As measured, the (110) surface of InP (F-43m) has an ionisation energy of 5.68 eV (single crystal, (110) face, photoelectric threshold). The (110) facet of cubic indium(III) phosphide [F4̄3m] (6.2 Å film) was studied in PBE+D3(BJ), where its ionization energy equals 5.02 eV.

As measured, AlN (P63mc) has an ionisation energy of 9.5 eV (air-exposed epitaxial film, unchanged after sputter and anneal, synchrotron ARUPS). The (110) surface of AlN [F-43m] (10.8 Å film) was studied in GGA-PBE, where its ionization energy equals 5.51 eV.